{"formula": "tetragonal thallium indium diselenide (110) with a face-centered cubic aluminum(100) overlayer", "xc": "r2SCAN+rVV10", "remark": "this method failed a lab check: work of separation", "work per unit area to separate the interface into two free surfaces [J m⁻²]": 0.347}
{"formula": "tetragonal Ta4N5(001) with a fcc copper(100) overlayer", "xc": "r2SCAN+rVV10", "work per unit area to separate the interface into two free surfaces [J m⁻²]": 2.11, "d_min (film–substrate) [Å]": 2.02, "contact potential difference V_CPD [eV]": 1.94}